{"compound": "Te2SnO6", "space_group": "P21/c", "method": "GGA-PBEsol", "mean distance from the Sn site to its 6 nearest neighbours [Å]": 2.066}
{"compound": "cubic Sc4MnMgSe8", "space_group": "#216", "method": "PET-OMat-S (machine-learned potential)", "shear modulus (Hill average) [GPa]": 20.40, "Young's modulus (Hill average) [GPa]": 54.71, "elastic constant C11 [GPa]": 75.20, "elastic constant C12 [GPa]": 48.35, "elastic constant C44 [GPa]": 27.00}